Calculated properties

According to r2SCAN meta-GGA, Ga3PtSr2 (#25) has an imaginary part of the interband dielectric function at 0.5 eV of 52, an imaginary part of the interband dielectric function at 0.75 eV of 30, an imaginary part of the interband dielectric function at 1 eV of 23, an imaginary part of the interband dielectric function at 1.25 eV of 25, an imaginary part of the interband dielectric function at 1.5 eV of 16 and an imaginary part of the interband dielectric function at 2 eV of 11.
At the r2SCAN meta-GGA level, YIrB4 (Pbam) shows an imaginary part of the interband dielectric function at 3 eV of 14 and an imaginary part of the interband dielectric function at 5 eV of 11.
At the r2SCAN meta-GGA level, LaMgGa3 (Cmcm) shows an imaginary part of the interband dielectric function at 3 eV of 15 and an imaginary part of the interband dielectric function at 5 eV of 7.4.
According to r2SCAN meta-GGA, LaRu2 (#194) has an imaginary part of the interband dielectric function at 3 eV of 21 and an imaginary part of the interband dielectric function at 5 eV of 9.8.
According to r2SCAN meta-GGA, AlCuPt2Sr (#119) has an imaginary part of the interband dielectric function at 3 eV of 11 and an imaginary part of the interband dielectric function at 5 eV of 5.0.
According to r2SCAN+rVV10, TlPdTe (C2/m) has an imaginary part of the interband dielectric function at 0.5 eV of 2.7, an imaginary part of the interband dielectric function at 0.75 eV of 7.1, an imaginary part of the interband dielectric function at 1 eV of 19, an imaginary part of the interband dielectric function at 1.25 eV of 23, an imaginary part of the interband dielectric function at 1.5 eV of 21 and an imaginary part of the interband dielectric function at 2 eV of 19.
According to r2SCAN meta-GGA, Pt2SrZn2 (#139) has an imaginary part of the interband dielectric function at 3 eV of 7.5 and an imaginary part of the interband dielectric function at 5 eV of 4.6.
According to r2SCAN meta-GGA, HfSnSb (P4/nmm) has an imaginary part of the interband dielectric function at 3 eV of 20 and an imaginary part of the interband dielectric function at 5 eV of 13.
At the r2SCAN meta-GGA level, BaZrIr (P4/nmm) shows an imaginary part of the interband dielectric function at 0.5 eV of 22, an imaginary part of the interband dielectric function at 0.75 eV of 19, an imaginary part of the interband dielectric function at 1 eV of 21, an imaginary part of the interband dielectric function at 1.25 eV of 21, an imaginary part of the interband dielectric function at 1.5 eV of 19 and an imaginary part of the interband dielectric function at 2 eV of 9.1.
At the r2SCAN meta-GGA level, CuPdSi2Zr (#119) shows an imaginary part of the interband dielectric function at 0.5 eV of 79, an imaginary part of the interband dielectric function at 0.75 eV of 37, an imaginary part of the interband dielectric function at 1 eV of 19, an imaginary part of the interband dielectric function at 1.25 eV of 17, an imaginary part of the interband dielectric function at 1.5 eV of 18 and an imaginary part of the interband dielectric function at 2 eV of 21.
According to r2SCAN+rVV10, Ba6Bi2NF (Fm-3m) has an imaginary part of the interband dielectric function at 0.5 eV of 18, an imaginary part of the interband dielectric function at 0.75 eV of 15, an imaginary part of the interband dielectric function at 1 eV of 7.1, an imaginary part of the interband dielectric function at 1.25 eV of 2.1, an imaginary part of the interband dielectric function at 1.5 eV of 1.0 and an imaginary part of the interband dielectric function at 2 eV of 1.6.
At the r2SCAN meta-GGA level, CuIrZn2 (#65) shows an imaginary part of the interband dielectric function at 0.5 eV of 27, an imaginary part of the interband dielectric function at 0.75 eV of 27, an imaginary part of the interband dielectric function at 1 eV of 19, an imaginary part of the interband dielectric function at 1.25 eV of 15, an imaginary part of the interband dielectric function at 1.5 eV of 14 and an imaginary part of the interband dielectric function at 2 eV of 13.